DFT results

| Formula | System | Functional | Remark | Gibbs free energy of association of the separated reactants into the reactant complex at 25 °C [kJ/mol] | Relative Gibbs energy of intermediate 1 (adduct, 25 °C, separated reactants = 0) [kJ/mol] | Gibbs energy of the Si–Ge cleavage transition state (TS2) at 25 °C measured from the reactants at infinite separation [kJ/mol] | Gibbs energy of the 2nd intermediate with respect to the infinitely separated reactants at 25 °C (bond ruptured, new group attached to the centre) [kJ/mol] | G(Int3) − G(separated reactants) at 25 °C (Int3: bond cleaved, new group on the centre) [kJ/mol] | Gibbs free energy of the fourth transition state (H transfer) relative to the separated reactants at 25 °C [kJ/mol] |
|---|---|---|---|---|---|---|---|---|---|
| the aqueous cleavage of the Si-Ge bond of Si(GeH3)2F-GeH3 (a cluster model of SiGe) by F⁻ | 3 further explicit waters, etchant at 1 mol/L, associative path | r2SCAN-D4/SMD//B3LYP-D4 | this method missed its lab check | 35.1 | 12.7 | 46.1 | 48.9 | 47.4 | 44.0 |